compound & functional & remark & distance to the nearest Cu atom (at the step's foot) [Å] & Bader charge (at the step's foot) [e] & magnitude of its Hirshfeld spin moment (at the step's foot) [μB] \\
\hline
single tantalum adatom at the B-type step edge, with its triangular microfacet, on copper (111) & r2SCAN+rVV10 & the adatom is metastable, as it's lower once it enters or rearranges the surface; functionals disagree on its spin & 2.46 & 0.85 & 1.05 \\